At the DFT-PBEsol level, tetragonal (P42/nmc) Hf0.5Zr0.5O2:Cr with Cr at a cation-site fraction of 12.5% and compensating V_O at an O-site fraction of 3.12% (stress-free, one quasi-random Hf14Zr14Cr4O62 cell) (remark: not checked against measurements; the tetragonal cell is distorted, and is tetragonal only on average) shows a mean optical permittivity of 5.60.

At the DFT-r2SCAN level, hydrogen diffusing interstitially in molybdenum mononitride in Pnma, no. 62 (at the highest saddle for diffusion within the (100) plane, H next to 1 N, host N displaced off the lattice sites) shows a vibrational energy ħω of H in the fixed host (lower of two modes across the path) of 199 meV and a vibrational energy ħω of H in the fixed host (higher of two modes across the path) of 379 meV.

According to ωB97M-V//r²SCAN+rVV10, Sn(NMe2)4 adsorbed on bare InP(110) (coverage 0.68 per nm², intact) (remark: the same calculation in r2SCAN+rVV10 missed its lab check; partly dissociated, with a bond stretched by over 18%; at best metastable, as a reacted form is lower in r2SCAN+rVV10) has an adsorption energy (negative if bound) of -2.24 eV.

According to rev-vdW-DF2, a single Cu_Ir defect on a site 2.2 Å under the stepped (211) surface of Ir has a height of Cu above the clean surface's top atoms of -2.33 Å, a displacement of Cu from the lattice site of 0.08 Å, a distance from Cu to the nearest Ir of 2.63 Å, a Bader charge of Cu of 0.35 e and a largest displacement of a host atom of 0.07 Å.

At the LC-ωPBE-D3(BJ)/SMD//B3LYP-D4 with no outer waters level, Si(OH)4 + C2H2O4 = Si(C2HO4)(OH)3(H2O) (aqueous) (ligand, in any protonation state: oxalate) (remark: not checked against measurements, and ωB97M-V/SMD's mean absolute error on binding constants is 8.1 log units) shows a log10 of the equilibrium constant at 25 °C of -8.1.

At the transition-state theory on r²SCAN+rVV10 level, the reaction [C4H7O]* + Mo(CO)6 → [C4H7O]Mo(CO)5* + CO at a full inhibitor layer of butanal (bound by butanal → C4H7O* + ½ H2; 5.9 per nm²), less one molecule per cell, on pristine Mo(110) (1.54 nm² cell, gas at 10 Pa) (remark: not checked against measurements; a higher saddle may lie on the way; an unconfirmed saddle; the separated products may be too high; with estimated vibrations) shows a log10 of the net rate per site in s⁻¹, ignoring competing reactions (150 °C) of -30.6, a log10 of the net rate per site in s⁻¹, ignoring competing reactions (250 °C) of -25.4 and a log10 of the net rate per site in s⁻¹, ignoring competing reactions (350 °C) of -21.9.

According to r²SCAN+rVV10, La–Ti co-doped polar o-phase Hf0.5Zr0.5O2 (Pca2_1) with La on 6.25% and Ti on 3.12% of cation sites, compensated by vacancies on 1.56% of O sites (stress-free, one quasi-random Zr15Hf14La2TiO63 cell) has a mean Bader charge of La of 2.14 e, a mean Bader charge of Hf of 2.72 e, a mean Bader charge of Zr of 2.69 e, a mean Bader charge of Ti of 2.34 e and a mean Bader charge of O of -1.35 e.

At the ωB97X-D3(BJ) level, the product complex of the gas-phase ligand exchange InF3 + Al(CH3)3 → In(CH3)F2 + Al(CH3)2F (singlet) shows a In-F distance (bond that the reaction breaks) of 2.14 Å, a In-F Mayer bond order (bond that the reaction breaks) of 0.32, a Al-C distance (bond that the reaction breaks) of 4.46 Å, a Al-C Mayer bond order (bond that the reaction breaks) of 0.00, a In-C distance (bond that the reaction forms) of 2.10 Å and a In-C Mayer bond order (bond that the reaction forms) of 1.13.

According to DFT-r2SCAN, titanium mononitride in Fm-3m, no. 225 (under a constant hydrostatic tension of 2 GPa, in tension along [111], other stresses relaxed, stress and strain counted from the hydrostatic state) (remark: past the first instability in r2SCAN) has a distance between the Ti-N neighbours that the load stretches most (at 45% tensile strain) of 2.436 Å and a distance between the Ti-N neighbours that the load stretches most (at 47.5% tensile strain) of 2.454 Å.

According to DFT-r2SCAN, an In atom (neighbours O at 2.13, 2.16, 2.19, 2.22 and 2.24 Å; H at 1.94 Å; nearest metal In at 3.18 Å; 1.94 Å from the defect) at an O vacancy holding two H (charge 0; as two H on metals; the missing O was bonded to 3 In and 1 Zn; nearest metals In at 2.1 Å, In at 2.2 Å, Zn at 2.3 Å, In at 3.1 Å and In at 3.2 Å) in amorphous In-Ga-Zn oxide (In:Ga:Zn = 10:1:1) (remark: such values missed their lab check, which had only other elements; a learned potential made the glass; the sign means little, as η is near 1) has a quadrupole coupling C_Q of ¹¹⁵In of -117 MHz and a field-gradient asymmetry η of 0.89.

According to ωB97M-V//ωB97X-D3(BJ), gaseous V(SH)3 (name: tris(sulfanyl)vanadium) has a ground-state spin multiplicity of 3.

At the r²SCAN+rVV10//rev-vdW-DF2 level, the surface dissociation step Al(CH3)ClF* + * → Al(CH3)F* + Cl* on Al/Ir-terminated IrAl(110) (remark: this method puts whole depositions too far uphill) shows a reaction energy (each species adsorbed separately) of 0.08 eV.

According to transition-state theory on optB88-vdW//r²SCAN+rVV10, the reaction [C6H5N]H* + Hf(NMe2)4 → [C6H5N]Hf(NMe2)3* + HNMe2 (Hf(NMe2)4 = tetrakis(dimethylamido)hafnium) at a full inhibitor layer of aniline (bound by aniline + OH* → C6H6N* + H2O; 3.9 per nm²), less one molecule per cell, on amorphous Ta2O5 film surface with an areal OH density of 4.7/nm² (1.27 nm² cell, gas at 10 Pa) (remark: not checked against measurements; from a constrained structure, not a true saddle; one patch of a glass that a learned potential made; the slab has a lower form; the true top may be higher; with estimated vibrations) has a log10 of the rate constant of the reaction from the adsorbed state in s⁻¹ (250 °C) of 0.9.

At the PBE0-D3(BJ) level, the gas-phase reaction BiH2(NCO) → BiH + HNCO (remark: not checked against measurements; the products need a change of spin) shows an activation enthalpy at 298 K (one step) of 145.2 kJ/mol and an activation entropy at 298 K and 1 bar (one step) of -1 J/(mol K).

According to LDA on rescaled PBEsol geometries, a step running parallel to [011] on Al-terminated (100) terraces of ruthenium monoaluminide in Pm-3m, no. 221 (unreconstructed, one layer high, from the vicinal (3 -1 1) surface with terraces 6.3 Å wide, second lowest-energy edge termination in PBEsol at midway chemical potentials, whose least coordinated atom is Al with 4 neighbours, with 1 more Al atom per period than the crystal and its terraces would have) (remark: such dipoles came out smaller than the few measured ones) has a step dipole moment per period (positive if it lowers the work function) of -0.558 D.

According to rev-vdW-DF2, W in place of one Pt atom in the top plane of the Pt(111) surface (remark: this method missed its lab check on pure metals; reference state: run without spin, though it may be magnetic) has a segregation energy (from the like site 4.6 Å deep, negative if this site is favored) of 1.08 eV.

At the ωB97M-V//ωB97X-D3(BJ) level, the gas-phase dissociation GaMe2(NiPr2)⁺ → GaMe(NiPr2) + CH3⁺ (remark: not checked against measurements) shows a dissociation energy at 0 K of 6.03 eV.

At the r²SCAN+rVV10 level, NMe3 adsorbed on α-cristobalite SiO2(101) with 2.4 OSiMe3 and 2.4 OH per nm² (coverage 0.61 per nm², intact) (remark: distant slab atoms move, so it may depend on the cell's size; one of several forms of this termination) shows a net Bader charge on the adsorbate of 0.08 e and a vacuum level shift on adsorption of -0.21 eV.

At the r²SCAN+rVV10 level, a free-standing (-111) film of 5 cation layers cut from monoclinic (P21/c) Hf0.5Zr0.5O2 (Hf and Zr in alternate planes, with 6 H2O taken up on each face per 44 Å² cell) (remark: not checked against measurements; some molecules are loosely bound and turn easily; sensitive to the arrangement of H) shows a spacing between cation layers 1 and 2 (counted from the face with the higher vacuum level) of 3.147 Å, a spacing between cation layers 2 and 3 (counted from the face with the higher vacuum level) of 3.156 Å, a spacing between cation layers 3 and 4 (counted from the face with the higher vacuum level) of 3.155 Å and a spacing between cation layers 4 and 5 (counted from the face with the higher vacuum level) of 3.148 Å.

According to ωB97X-D3(BJ), gaseous Hf(NEt2)2⁻ (doublet, anion of: bis(diethylamido)hafnium) (remark: more diffuse functions might bind the anion more) has a Hf-N distance (center to ligand) of 2.119 Å and a N-Hf-N angle of 128 degrees.

According to rev-vdW-DF2, the surface dissociation step CH3CC* + * → CH2CC* + H* on Al/Sc-terminated Al3Sc(111) (remark: not checked against measurements) has a reaction energy (each species adsorbed separately) of 0.31 eV.

According to ωB97X-D3(BJ), the gas-phase ligand exchange WO2Cl2 + Zn(C2H5)2 → WO2(C2H5)Cl + Zn(C2H5)Cl has an activation entropy at 298 K and 1 bar (from separated reactants, singlet path) of -186.8 J/(mol K) and a zero-point contribution to the activation enthalpy (from separated reactants, singlet path) of 3.2 kJ/mol.

According to RPBE//r²SCAN+rVV10, the reaction C2H5O* + H2O → EtOH + OH* at a full inhibitor layer of ethanol (bound by EtOH → C2H5O* + ½ H2; 5.7 per nm²) on pristine Ru(0001) (1.57 nm² cell) (remark: r2SCAN+rVV10 missed its lab check on layers' densities and losses) has a reaction energy (from the separated reactants to the adsorbed products) of 0.37 eV, a reaction energy (from the separated reactants to the separated products) of -0.51 eV and a desorption energy of the gaseous product of -0.87 eV.

At the a collision-limit estimate on ωB97M(2)//PBE0-D3(BJ) level, the gas-phase reaction MoOF4 → MoOF3 + F (remark: not checked against measurements) shows a log10 of an upper bound on the high-pressure rate constant in s⁻¹ (200 °C) of -28.7, a log10 of an upper bound on the high-pressure rate constant in s⁻¹ (300 °C) of -20.4 and a log10 of an upper bound on the high-pressure rate constant in s⁻¹ (400 °C) of -14.6.

According to ωB97M-V//PBE0-D3(BJ) in PySCF, the gas-phase reaction Cu4Cl4 → 4 CuCl (remark: not checked against measurements) has a dissociation enthalpy at 298 K of 709.0 kJ/mol.

According to DFT-r2SCAN, Mo on Rh's site at the intrinsic stacking fault on (111) in Rh in Fm-3m has a Bader charge of Mo (on the site nearest the fault plane) of 1.07 e, a distance from Mo to its nearest atom (on the site nearest the fault plane) of 2.658 Å, a Bader charge of Mo (far from the fault) of 1.08 e, a distance from Mo to its nearest atom (far from the fault) of 2.669 Å and a relaxation volume (far from the fault) of 1.5 Å³.

According to r²SCAN with semicore states, an O atom (bonded to 1 In and 3 Zn at 1.98 to 2.12 Å) in a-In–Ga–Zn–O with cation ratio In:Ga:Zn = 1:1:4 (defect-free, quenched sample 4) (remark: such values missed their lab check; a learned potential made the glass; the sign means little, as η is near 1) has a quadrupole coupling C_Q of ¹⁷O of 1.56 MHz.

At the DLPNO-CCSD(T)/CBS//B3LYP-D4 plus ωB97M-V/SMD solvation level, the aqueous reaction H2O + GeH3(GeH3) → H2 + GeH2(OH)(GeH3) (undissociated molecules at 1 mol/L in pure water, no explicit solvent) (remark: checked against only a few measurements) shows a Gibbs energy of reaction at 25 °C of 7.4 kJ/mol.

According to RPBE on rescaled r²SCAN geometries, a free-standing 0.42 nm thick (110) film of RhAl in Pm-3m (2 atomic layers) (remark: not checked against measurements) has an excess energy over the bulk crystal (0 K) of 0.718 eV/atom and an excess energy per nominal surface area (0 K) of 1.79 J/m².

At the PBEsol + Boltzmann transport level, CaNi2Si in P6_3/mmc, no. 194 (remark: the same calculation in r2SCAN missed its lab check) shows a phonon-limited resistivity at 373 K (along a) of 10.4 μΩ cm, a phonon-limited resistivity at 373 K (along c) of 55.2 μΩ cm and a phonon-limited resistivity at 373 K (averaged over directions) of 14.3 μΩ cm.

At the r²SCAN ΔSCF level, a N_{Si} center in zinc-blende Si0.5Ge0.5 (an ordered alloy, charge +1, atom: N with 4 Ge at 2.12 to 2.13 Å, part of the defect) (remark: such values missed their lab check; the reference defect: metastable, as the same atoms form a lower defect; one k-point can split like atoms by about 0.3 eV; less sure, as charge may have moved towards the hole) shows a core-level N 1s binding-energy shift (relative to N on Si's site at charge -1) of 1.88 eV and a final-state (screening) part of the N 1s shift (relative to N on Si's site at charge -1) of -0.34 eV.

At the DFT-r2SCAN level, an O atom (bonded to 1 Ga and 3 Zn at 1.84 to 2.14 Å) in amorphous InGaZnO4 (defect-free, quenched sample 3) (remark: such values missed their lab check; a learned potential made the glass) shows a quadrupole coupling C_Q of ¹⁷O of -3.90 MHz and a field-gradient asymmetry η of 0.71.